r²SCAN gives Na3Er2BiS6 (C2/m) a Bader partial charge averaged over Na sites of 0.87 e, a Bader partial charge averaged over Er sites of 1.98 e, a Bader partial charge averaged over Bi sites of 1.40 e and a Bader partial charge averaged over S sites of -1.32 e.
r²SCAN gives MgZr4(PO4)6 (Pc) a Bader partial charge averaged over Mg sites of 1.78 e, a Bader partial charge averaged over Zr sites of 2.82 e, a Bader partial charge averaged over P sites of 3.91 e and a Bader partial charge averaged over O sites of -1.52 e.
r²SCAN predicts that rubidium hydrogen selenate (P1, no. 1) has a Bader partial charge averaged over Rb sites of 0.91 e, a Bader partial charge averaged over H sites of 0.66 e, a Bader partial charge averaged over Se sites of 2.93 e and a Bader partial charge averaged over O sites of -1.13 e.
r²SCAN gives Zn$_4$K$_3$F$_{12}$ (Im$\bar{3}$m, no. 229) a Bader partial charge averaged over K sites of 0.90 e, a Bader partial charge averaged over Zn sites of 1.60 e and a Bader partial charge averaged over F sites of -0.76 e.
r²SCAN+U gives FeN$_2$H$_6$PO$_4$ (P2$_1$/c, no. 14) a Bader partial charge averaged over Fe sites of 1.99 e, a Bader partial charge averaged over P sites of 3.88 e, a Bader partial charge averaged over O sites of -1.52 e, a Bader partial charge averaged over N sites of -1.22 e and a Bader partial charge averaged over H sites of 0.44 e.
r²SCAN predicts that AlGaZn$_3$ (P6$_3$mc, no. 186) has a Bader partial charge averaged over Zn sites of -0.12 e, a Bader partial charge averaged over Ga sites of -0.07 e and a Bader partial charge averaged over Al sites of 0.43 e.
r²SCAN predicts that GaCuF$_6$ (R$\bar{3}$, no. 148) has a Bader partial charge averaged over Cu sites of 1.82 e, a Bader partial charge averaged over Ga sites of 2.23 e and a Bader partial charge averaged over F sites of -0.68 e.
r²SCAN predicts that Ir$_3$YP (I4mm, no. 107) has a Bader partial charge averaged over Y sites of 1.84 e, a Bader partial charge averaged over Ir sites of -0.62 e and a Bader partial charge averaged over P sites of 0.03 e.
r²SCAN gives AlInLa (P$\bar{6}$m2, no. 187) a Bader partial charge averaged over La sites of 1.43 e, a Bader partial charge averaged over In sites of -1.73 e and a Bader partial charge averaged over Al sites of 0.31 e.
r²SCAN predicts that Mg5Zn6 (Cmmm) has a Bader partial charge averaged over Mg sites of 1.51 e and a Bader partial charge averaged over Zn sites of -1.25 e.
r²SCAN predicts that RuCa$_3$O$_6$ (R$\bar{3}$, no. 148) has a Bader partial charge averaged over Ca sites of 1.59 e, a Bader partial charge averaged over Ru sites of 2.27 e and a Bader partial charge averaged over O sites of -1.17 e.
r²SCAN predicts that molybdenum monoarsenide (P$\bar{6}$m2, no. 187) has a Bader partial charge averaged over Mo sites of 0.67 e and a Bader partial charge averaged over As sites of -0.67 e.
r²SCAN gives Cu$_4$Fe (R$\bar{3}$m, no. 166) a Bader partial charge averaged over Fe sites of 0.17 e and a Bader partial charge averaged over Cu sites of -0.04 e.
r²SCAN gives CrFe2Pd8 (C2/m) a Bader partial charge averaged over Cr sites of 1.00 e, a Bader partial charge averaged over Fe sites of 0.80 e and a Bader partial charge averaged over Pd sites of -0.33 e.
r²SCAN predicts that BiCsGeO$_4$ (P2$_1$/m, no. 11) has a Bader partial charge averaged over Cs sites of 0.89 e, a Bader partial charge averaged over Bi sites of 1.92 e, a Bader partial charge averaged over Ge sites of 2.38 e and a Bader partial charge averaged over O sites of -1.30 e.
r²SCAN predicts that BaKB$_5$O$_9$ (P2$_1$/c, no. 14) has a Bader partial charge averaged over K sites of 0.88 e, a Bader partial charge averaged over Ba sites of 1.68 e, a Bader partial charge averaged over B sites of 2.43 e and a Bader partial charge averaged over O sites of -1.63 e.
r²SCAN+rVV10 gives C$_{30}$H$_{14}$CuF$_8$O$_4$ (P$\bar{1}$, no. 2) a Bader partial charge averaged over Cu sites of 1.22 e, a Bader partial charge averaged over H sites of 0.09 e, a Bader partial charge averaged over C sites of 0.25 e, a Bader partial charge averaged over O sites of -1.16 e and a Bader partial charge averaged over F sites of -0.69 e.
r²SCAN gives Mn$_2$Na$_2$S$_3$ (C2/c, no. 15) a Bader partial charge averaged over Na sites of 0.86 e, a Bader partial charge averaged over Mn sites of 1.15 e and a Bader partial charge averaged over S sites of -1.34 e.
r²SCAN+rVV10 predicts that C$_{12}$H$_{10}$I$_3$N$_2$Sb (P$\bar{1}$, no. 2) has a Bader partial charge averaged over N sites of -1.36 e, a Bader partial charge averaged over H sites of 0.09 e, a Bader partial charge averaged over C sites of 0.16 e, a Bader partial charge averaged over Sb sites of 1.28 e and a Bader partial charge averaged over I sites of -0.46 e.
r²SCAN gives Al$_2$Cu$_2$Sc (I4/mmm, no. 139) a Bader partial charge averaged over Sc sites of 1.62 e, a Bader partial charge averaged over Cu sites of -2.14 e and a Bader partial charge averaged over Al sites of 1.33 e.
r²SCAN gives AlMgLa$_2$O$_6$ (R$\bar{3}$, no. 148) a Bader partial charge averaged over La sites of 2.14 e, a Bader partial charge averaged over Mg sites of 1.75 e, a Bader partial charge averaged over Al sites of 2.59 e and a Bader partial charge averaged over O sites of -1.44 e.
r²SCAN gives La2RuCu2 (C2/m) a Bader partial charge averaged over La sites of 1.30 e, a Bader partial charge averaged over Ru sites of -1.20 e and a Bader partial charge averaged over Cu sites of -0.70 e.
r²SCAN predicts that Sn$_6$Ag$_6$Y (Immm, no. 71) has a Bader partial charge averaged over Y sites of 1.58 e, a Bader partial charge averaged over Ag sites of -0.20 e and a Bader partial charge averaged over Sn sites of -0.06 e.
r²SCAN gives MoFeSi (F-43m) a Bader partial charge averaged over Mo sites of 0.76 e, a Bader partial charge averaged over Fe sites of -0.65 e and a Bader partial charge averaged over Si sites of -0.11 e.